First-principles data

Calculations on the initial uptake of (cyclopentadienyl)tris(dimethylamido)hafnium after the inhibitor butanethiol (100 Pa; a layer with a one-molecule gap in each cell wherever it stays) on clean (111) surface of copper in comparison with amorphous SiO2 bearing 4.1 OH per square nanometer (precursor partial pressure 10 Pa) with transition-state theory on rev-vdW-DF2//r2SCAN+rVV10 (no better than guessing on published processes) (remark: this method missed its lab check on sticking probabilities; first steps on ideal surfaces, not a film's selectivity; one patch of a glass that a learned potential made; the slab has a lower form; this approach missed its lab check on selectivity; uptake on Cu(111) is rough) yield a base-10 logarithm of the uptake rate on Cu(111) relative to SiO2 at 150 °C of -29.6 and a base-10 logarithm of the uptake rate on Cu(111) relative to SiO2 at 250 °C of -25.2.